First-principles data

interstitial O near the a-Hf0.5Zr0.5O2/a-SiO2 interface (4.0 Å into amorphous Hf0.5Zr0.5O2 from interface 1, bonded to 3 Hf + 1 O at charge +2 and to 1 Hf + 1 Si at charge -2) was studied in r2SCAN (remark: one site in one model; a metastable level in HSE06; the glass itself may hold the carrier; includes a wider rearrangement of the stack; not converged with the cell's size; its depth differs with its charge; the same calculation in HSE06 missed its lab check), where its thermodynamic transition level ε(-1/-2) relative to the valence band maximum of amorphous Hf0.5Zr0.5O2 equals 0.33 eV.